At the r²SCAN+U level, CoLi4O6Po in C2, No. 5 shows an effective mass of electrons of 0.81 mₑ.